Computed values

We ran LDA on α-GeSe (remark: doubtful) and found that its me* is 0.25 m_e. When TiSnSe4O12 (P-1) is calculated with GGA-PBEsol, the me* is 2.27 m_e. We ran optB88-vdW on a two-dimensional structure of γ-InSe (1L) and found that its me* is 0.18 m_e. We ran r²SCAN on LuLaO3 (P21/m, #11) and found that its me* is 1.31 m_e. We ran r2SCAN+D3(BJ) on a sheet of Th2SeS5 (Pm) (1 layer) (remark: doubtful) and found that its me* is 0.40 m_e. We ran GGA-PBEsol on a two-dimensional structure of ordered PbSe0.125S0.875 and found that its me* is 0.14 m_e. We ran LDA on ordered ZrS0.5Se1.5 (Cm, #8) (remark: doubtful) and found that its me* is 0.48 m_e. When Sr3Zr2SnO9 (Cmmm) is calculated with r²SCAN, the me* is 0.92 m_e. When InGaBAl3N6 (Cm, #8) is calculated with SCAN (remark: doubtful: the cells may differ in a second way, such as a distortion that only some of them made, so their differences needn't come from the stated change), the me* is 0.28 m_e. We ran PBE+D4 on ordered Cs0.5Rb0.5H (R-3m, #166) and found that its me* is 0.47 m_e. We ran PBE+D3(BJ) on a sheet of CdCl2 (P-4m2) (2 layers) and found that its me* is 0.46 m_e. When a two-dimensional structure of Hf3SSe5 (R3, #146) (1L) is calculated with optB88-vdW, the me* is 0.36 m_e. When a sheet of Bi2Te3 is calculated with GGA-PBEsol, the me* is 0.09 m_e. We ran LDA on GeSb2SeTe3 (R3m, #160) (remark: doubtful: the gap is so narrow that the bands may be inverted) and found that its me* is 0.12 m_e. We ran GGA-PBE on AlNaKCsH6 (F-43m, #216) and found that its me* is 0.39 m_e. We ran GGA-PBEsol on ordered Mg0.8Zn0.2O (C2/m, #12) and found that its me* is 0.32 m_e. When HfGeSi4N8 (I-4) is calculated with GGA-PBEsol, the me* is 0.51 m_e. We ran rev-vdW-DF2 on a two-dimensional structure of ordered SnS0.5Se0.5 (Pmc21, #26) (thickness of 3 layers) and found that its me* is 0.17 m_e. Experimentally, TiBaO3 (P4mm) has an electron mass of 6.5 m_e. When cubic TiBaO3 (Pm-3m, #221) is calculated with GGA-PBE, the me* is 0.61 m_e. We ran PW91 on OsCa2H6 (Fm-3m, #225) and found that its me* is 0.73 m_e. When a two-dimensional structure of ordered In0.75Ga0.25Te (Pm, #6) (1L) is calculated with r2SCAN+rVV10, the me* is 0.21 m_e. When a two-dimensional structure of orthorhombic GeS (Pnma, #62) (1L) is calculated with LDA, the me* is 0.28 m_e. We ran r2SCAN+D3(BJ)-ATM on a two-dimensional structure of ordered In0.5Ga0.5Te (P63mc, #186) (thickness of 2 layers) and found that its me* is 0.29 m_e. When ordered AlAs0.75P0.25 (P-43m, #215) is calculated with r²SCAN, the me* is 0.30 m_e. We ran r²SCAN on Al3As2P (Cmc21) (remark: doubtful) and found that its me* is 0.32 m_e. When Y4MgZnSe8 (F-43m) is calculated with r²SCAN, the me* is 0.27 m_e. When a two-dimensional structure of SnHf2S3Se3 (Cm, #8) (thickness of 2 layers) is calculated with PBE+D3(BJ), the me* is 0.37 m_e. When AlSc4InYN7 (Imm2, #44) is calculated with revPBE, the me* is 0.31 m_e. When ordered SrSe0.75S0.25 (Pm-3m, #221) is calculated with GGA-PBE, the me* is 0.40 m_e. We ran LDA on a two-dimensional structure of TiNiCl6 (R3, #146) (1L) (remark: doubtful) and found that its me* is 3.20 m_e. We ran SCAN on InScGaYN4 (Pmm2, #25) (remark: doubtful) and found that its me* is 0.61 m_e. We ran vdW-DF-C09 on a two-dimensional structure of TiZrHf2S8 (P2/m, #10) (1L) and found that its me* is 0.53 m_e.